DFT results

* the gas-phase silylation Cu(iPr-amd) + SiH2Cl2 → Cu(SiHCl2) + HiPr-amd, HiPr-amd: N,N'-diisopropylacetamidine, iPr-amd: N,N'-diisopropylacetamidinate: ωB97X-D3(BJ) reacting Cu-N bond length in reactant 1 2.02 Å, Cu–N Mayer bond order in the first reactant (reacting bond) 0.97, Hirshfeld charge of Cu in the first reactant 0.36 e, d(H–Si) of the reacting bond in the second reactant 1.47 Å, MBO(H–Si) for the reacting bond in the second reactant 0.94